First-principles data

| formula | symmetry | method | mean electron mass [m_e] |
|---|---|---|---|
| MoCaSr2O6 | Fm-3m | DFT-PBEsol | 0.85 |